Q: What does HSE06+D3 give for Ga4TeS3 (space group Pm)?
A: The shortest center-to-vertex distance in the Te coordination polyhedron is 2.596 Å and the longest center-to-vertex distance in the Te coordination polyhedron is 2.610 Å.

Q: What does DFT (PBEsol) give for MgCd2Te3 (space group C2)?
A: The shortest center-to-vertex distance in the Te coordination polyhedron is 2.814 Å and the longest center-to-vertex distance in the Te coordination polyhedron is 2.838 Å.

Task: estimate the r2SCAN+D3(BJ) result for BiSbP2Te6 (space group Cm).
Answer: shortest center-to-vertex distance in the Te coordination polyhedron 2.533 Å and longest center-to-vertex distance in the Te coordination polyhedron 3.049 Å

Q: What does r2SCAN+rVV10 give for Zr3HfSe2Te6 (space group P2/m)?
A: The shortest center-to-vertex distance in the Te coordination polyhedron is 2.870 Å and the longest center-to-vertex distance in the Te coordination polyhedron is 2.926 Å.

Q: What does DFT (PBEsol) give for Fe2PdPtTe8 (space group C2/m) (+2% biaxial strain in the (001) plane) (remark: doubtful)?
A: The shortest center-to-vertex distance in the Te coordination polyhedron is 2.544 Å.

Task: estimate the r2SCAN meta-GGA result for Pb4CdS2Te3 (space group Cm).
Answer: shortest center-to-vertex distance in the Te coordination polyhedron 2.888 Å and longest center-to-vertex distance in the Te coordination polyhedron 3.781 Å

Task: estimate the HSE06 hybrid DFT result for K2TeBr4I2 (space group C2/m).
Answer: shortest center-to-vertex distance in the Te coordination polyhedron 2.708 Å and longest center-to-vertex distance in the Te coordination polyhedron 2.932 Å

Task: estimate the DFT (PBEsol) result for V3Te4 (space group C2/m).
Answer: shortest center-to-vertex distance in the Te coordination polyhedron 2.597 Å and longest center-to-vertex distance in the Te coordination polyhedron 2.872 Å